Computed values

compound & symmetry & functional & remark & result \\
\hline
ordered Mg$_{0.25}$Hg$_{0.125}$Zn$_{0.625}$Se & P3m1, #156 & PET-OMat-S+D3(BJ) (machine-learned potential) & - & G$_H$ 20.38 GPa; VRH Young's modulus 54.53 GPa; elastic tensor component C$_{11}$ 84.42 GPa; elastic tensor component C$_{12}$ 43.96 GPa; elastic tensor component C$_{13}$ 36.42 GPa; elastic tensor component C$_{33}$ 103.2 GPa \\
ordered NbW$_{0.5}$Mo$_{0.5}$ & P4/mmm, #123 & MACE-MPA-0 (machine-learned potential) & - & G$_H$ 75.88 GPa; VRH Young's modulus 207.7 GPa; elastic tensor component C$_{11}$ 467.9 GPa; elastic tensor component C$_{12}$ 161.5 GPa; elastic tensor component C$_{13}$ 162.8 GPa; elastic tensor component C$_{33}$ 465.9 GPa \\
CdHg2Zn3S6 & Pmm2 & Stillinger-Weber (force field) & - & G$_H$ 25.18 GPa; VRH Young's modulus 67.97 GPa; Voigt-Reuss-Hill Poisson ratio ν$_{VRH}$ 0.350; v$_L$ (polycrystal) 4.408 km/s; polycrystalline transverse sound velocity 2.119 km/s; Debye temperature from elastic constants 252.1 K \\
MgCuIn & F-43m & PET-OMat-S (machine-learned potential) & - & G$_H$ 17.86 GPa; VRH Young's modulus 48.64 GPa; elastic tensor component C$_{11}$ 86.51 GPa; elastic tensor component C$_{12}$ 44.63 GPa; elastic tensor component C$_{44}$ 16.06 GPa; Voigt-Reuss-Hill Poisson ratio ν$_{VRH}$ 0.362 \\
Ga1 Ge1 Mn2 & I4mm, #107 & PET-OMat-S (machine-learned potential) & - & G$_H$ 81.82 GPa; VRH Young's modulus 201.5 GPa; elastic tensor component C$_{11}$ 233.8 GPa; elastic tensor component C$_{12}$ 48.91 GPa; elastic tensor component C$_{13}$ 79.71 GPa; elastic tensor component C$_{33}$ 243.6 GPa \\
ScPt2Zn3 & P6/mmm & PET-MAD-S 1.6 (machine-learned potential) & - & G$_H$ 49.69 GPa; VRH Young's modulus 132.5 GPa; elastic tensor component C$_{11}$ 174.0 GPa; elastic tensor component C$_{12}$ 96.01 GPa; elastic tensor component C$_{13}$ 100.8 GPa; elastic tensor component C$_{33}$ 277.2 GPa \\
H4 Hf2 S1 Se3 & Cm, #8 & SevenNet-0+D3(BJ) (machine-learned potential) & doubtful: it relaxed to a cell whose proportions differ from the given one's by over 8% & G$_H$ 19.12 GPa; VRH Young's modulus 46.92 GPa; maximum zone-centre vibrational frequency of the computational cell 4164 cm^-1; Voigt-Reuss-Hill Poisson ratio ν$_{VRH}$ 0.227; v$_L$ (polycrystal) 2.989 km/s; polycrystalline transverse sound velocity 1.777 km/s \\
ordered KMg$_{0.5}$Zn$_{0.5}$As & P$\bar{4}$m2, #115 & PBEsol & - & G$_H$ 19.67 GPa; VRH Young's modulus 48.21 GPa; elastic tensor component C$_{11}$ 73.16 GPa; elastic tensor component C$_{12}$ 12.33 GPa; elastic tensor component C$_{13}$ 15.78 GPa \\